Calculated properties

With HSE06, we obtain for a zinc substitutional on tin in rutile tin(IV) oxide (space group #136) a μ<sub>spin</sub>(q = +1) of 3 Bohr magnetons, a μ<sub>spin</sub>(q = 0) of 2 Bohr magnetons, a μ<sub>spin</sub>(q = -1) of 1 Bohr magnetons and a μ<sub>spin</sub>(q = -2) of 0 Bohr magnetons.